Calculated properties

Formula  Symmetry  Case  Method  Remark  Result  observed
Sn5Ge3O8  P4mm  P4mm order with 50% unlike pairs  r²SCAN+rVV10  -  enthalpy of formation -1.33 eV per atom  -
TiAu4  #87  +0.5% uniaxial strain along [100]  HSE06  -  calculated bandgap energy 0.00 eV  -
InScPt2Ga2  #164  at 7.5 GPa  MS-PBEl  doubtful: the cell isn't fully relaxed  cell volume per atom 16.3 A^3/atom  -
BeHgSiSe4  I-4  -  MN15-L  -  calculated bandgap energy 1.95 eV  -
TaNb3Pt8  Immm  -  PBEsol  -  enthalpy of formation -0.70 eV per atom  -
Zr4GaSiC2  #187  +1.2% biaxial strain in the (10-10) plane  r2SCAN  -  length of lattice vector c 13.98 Å; density 5.980 g/cm³; avg. NN distance rNN 2.457 Å; d_min(Zr–first shell) 2.290 Å; maximum distance from Zr to its first-shell neighbors 2.332 Å; lattice strain perpendicular to the (10-10) planes -0.713 %  -
PtI2Br  #15  -2% biaxial strain in the (001) plane  r2SCAN  -  cell volume per atom 32.3 A^3/atom  -
Au2AgSn4  R-3m  -  r2SCAN  -  enthalpy of formation -0.04 eV per atom  -
Zr5Al2Si3  #166  -  PET-OMat-S (machine-learned potential)  -  cell volume per atom 20.8 A^3/atom  -
SbGa2Al4P7  #44  -  PET-OMAD-S (machine-learned potential)  -  cell volume per atom 21.5 A^3/atom  -
CoAg4Cu3  #156  +1.5% biaxial strain in the (10-10) plane  r2SCAN  -  cell volume per atom 14.7 A^3/atom  -
In5Al2P5As2  #44  -  r2SCAN  -  average electron effective mass 0.11 m_0  -
YScMg6  #123  -  PET-MAD-S 1.6 (machine-learned potential)  -  lowest q = 0 optical phonon frequency ν_opt (minus sign if imaginary) 123.2 cm⁻¹  -
Hf4C2GeZn  #187  -  mBEEF  -  enthalpy of formation -0.75 eV per atom  -
Hg2Zn3Te5  #119  +3% biaxial strain in the (001) plane  r2SCAN  -  calculated minimum direct band gap 0.557 eV  -
HfAl2F8  #12  on the lattice of HfGa2F8  PBEsol  -  K0 43 GPa  -
Sc4C2SbAs  #187  -0.5% biaxial strain in the (11-20) plane  r2SCAN  -  lattice strain perpendicular to the (11-20) planes 0.535 %  -
Ti2Ru7  Fmmm  +1.5% uniaxial strain along [001]  PBEsol  -  cell volume per atom 14.4 A^3/atom  -
SiS  #74  -  QSGW  -  calculated minimum direct band gap 1.711 eV  -
Zr4SnC2Se  #187  -  HSE06  -  calculated bandgap energy 0.00 eV  -
Fe5Ga  C2/m  no spin  HSE06  doubtful: it includes the strain energy of another functional's geometry  energy relative to the ferromagnetically initialized state 1935 meV per Fe atom  -
MnSe2  #164  spins up-up-down  MGGAC  -  net magnetic moment μ 0.34 μB/atom  MnSe2 (P-3m1): saturation moment per atom 1.3 μB (monolayer, film, approximate, MBE-grown on GaSe-seeded GaAs)
K2CO3  #11  on the lattice of Ag2CO3  HSE06  -  calculated bandgap energy 7.08 eV  -
Nb5WMo4  P4/mmm  -  r2SCAN  -  K0 228 GPa  -